Computed values

Formula	Symmetry	Case	Theory	Remark	Result
GaPAs (As fraction 0.636)	F-43m, cubic	randomly substituted solid solution	DFT-r2SCAN	-	formation energy -0.47 eV/atom
face-centered cubic Co	-	V_Co migration, path: the easiest	r2SCAN on a learned potential's paths	-	migration barrier 1.16 eV
monoclinic HfO2	P21/c	La on Hf's site next to Si on Hf's site	PBE0	the host may rearrange around La_Hf–Si_Hf(+2)	transition level above valence band (+2/0) 0.71 eV
Si-I	-	Au–C complex (Au_Si–C_i)	DFT-HSE06	Au_Si–C_i(-1) can rearrange into a lower defect; Au_Si–C_i can rearrange into a lower defect	transition level above valence band (0/-1) 0.53 eV; transition level below conduction band (0/-1) 0.61 eV; transition level above valence band (-1/-2) 1.03 eV; transition level below conduction band (-1/-2) 0.11 eV
beta-LiGaO2	-	(0 1 0) surface, terminated by LiGaO2 over LiGaO2, from the bulk band edges	DFT-HSE06	-	ionization potential 7.93 eV
Cd4 Te5 Zn1	R3m, rhombohedral	Te self-interstitial (Te_i), optimal growth conditions for forming the defect	r2SCAN+rVV10 with HSE06 band edges	-	formation energy with Fermi level in mid gap 1.49 eV
Ag2 As1 O6 V1	P-1, triclinic	O self-interstitial (O_i)	DFT-HSE06	further charges may be stable	transition level above valence band (+1/0) 0.52 eV; transition level below conduction band (+1/0) 2.39 eV; transition level above valence band (0/-2) 1.84 eV; transition level below conduction band (0/-2) 1.06 eV
CsHgGeSe3	C2/m	-	r2SCAN+rVV10	-	calculated least direct gap 1.78 eV; calculated band gap with spin-orbit coupling 1.56 eV